formula	system	functional	remark	tilt of the tails from the surface normal [degrees]
bare Mo(110) surface	ordered monolayer of the carboxylic acid C7H5F9O2 (R-COOH → RCOO* + ½ H2, R = 1H,1H,2H,2H-perfluorohexyl), Γ = 3.58 molecules nm⁻², 1/cell	rev-vdW-DF2	this kind of calculation missed its lab check; such tilts were far too large; a carboxylate has bent over, and binds through its carbon too	35
bare Co(0001)	ordered monolayer of the phosphonic acid C12H27O3P (R-PO(OH)2 → RPO3H* + ½ H2, R = dodecyl), 4.76 molecules per nm², 1 per cell	rev-vdW-DF2	this kind of calculation missed its lab check; such tilts were far too large	20
bare Ni(111)	ordered monolayer of the thiol C8H18S (R-SH → RS* + ½ H2, R = octyl), 3.85 molecules per nm², 1 per cell	rev-vdW-DF2	this kind of calculation missed its lab check; such tilts were far too large	52
bare wurtzite ZnO(10-10)	ordered monolayer of the thiol C6H5F9S (R-SH → RS* + H*, R = 1H,1H,2H,2H-perfluorohexyl, H* on a surface anion), 1.99 molecules per nm², 1 per cell	rev-vdW-DF2	this kind of calculation missed its lab check; such tilts were far too large	82